Formula & Theory & Remark & Result \\
\hline
film of cubic MgS(100) on zinc-blende ZnTe(110) & r²SCAN+rVV10 with HSE06 band edges & - & VBM of MgS relative to ZnTe -0.505 eV; CBM of MgS relative to ZnTe 1.30 eV \\
TaC(100)/single-layer SnSe₂ junction & r²SCAN+rVV10 with HSE06 band edges & the sheet didn't stay whole; this method failed a lab check: a barrier's change between two contacts, against spectra & Schottky barrier height for electrons 0.0509 eV; Schottky barrier height for holes 1.38 eV \\
film of cubic TiPtGe(110) on orthorhombic Sr₂SnS₄(010), fit 2 & r²SCAN+rVV10 with HSE06 band edges & - & VBM of TiPtGe relative to Sr₂SnS₄ 1.87 eV; CBM of TiPtGe relative to Sr₂SnS₄ -0.216 eV \\
V(110)/HfO₂(1̄11) (baddeleyite type) stack & r²SCAN+rVV10 & - & interfacial spacing d 1.29 Å \\